At the r2SCAN level, Mg2Zr2PdPt3 (Imm2) shows a formation enthalpy of -0.95 eV atom⁻¹.
At the LDA level, TiV3N4 (Pm-3m) shows a formation enthalpy of -1.61 eV atom⁻¹.
According to PET-OMAD-S (machine-learned potential), CaPdAgZn (R3m) has a formation enthalpy of -0.40 eV atom⁻¹.
According to vdW-DF-cx, CuNb2Se6 (C2/m) (remark: doubtful: it includes the strain energy of another functional's geometry) has a formation enthalpy of -0.59 eV atom⁻¹.
According to rSCAN, VFeP (Pnma) (remark: doubtful: it includes the strain energy of another functional's geometry) has a formation enthalpy of -0.74 eV atom⁻¹.
At the PBEsol level, Hf3ZrIr4Ni4 (Cm) shows a formation enthalpy of -0.65 eV atom⁻¹.
According to r2SCAN+rVV10, Bi2SbGaTe6 (Pm) has a formation enthalpy of -0.20 eV atom⁻¹.
At the PBEsol+D3 level, BaSr2AlO (P4/mmm) shows a formation enthalpy of -1.18 eV atom⁻¹.
At the r2SCAN+rVV10 level, Y2FeC2 (C2/m) shows a formation enthalpy of -0.37 eV atom⁻¹.
According to HSE06, Sc4Zn3Al (R-3m) (remark: doubtful: it includes the strain energy of another functional's geometry) has a formation enthalpy of -0.43 eV atom⁻¹.
According to r2SCAN, Hg4S3Se (Pmn21) (remark: doubtful) has a formation enthalpy of -0.20 eV atom⁻¹.
At the TPSS level, a sheet of CdAt2 (P-3m1) (1 layer) (remark: doubtful: it includes the strain energy of another functional's geometry) shows a formation enthalpy of -0.65 eV atom⁻¹.
According to MACE-MPA-0 (machine-learned potential), MgGa5O8 (F-43m) has a formation enthalpy of -2.06 eV atom⁻¹.
According to HSE06+D3(BJ), a nanosheet of ZrSnS2Te2 (Pm) (1 monolayer) (remark: doubtful: it includes the strain energy of another functional's geometry) has a formation enthalpy of -0.69 eV atom⁻¹.
At the PBEsol level, MgAg2GeS4 (Pmn21) shows a formation enthalpy of -0.55 eV atom⁻¹.
At the PBEsol level, HfZrW2Ag2 (Imma) shows a formation enthalpy of -0.04 eV atom⁻¹.